formula  symmetry  method  E<sub>form</sub> [eV/atom]
ScMnCo  P4122  DFT-r2SCAN  -0.23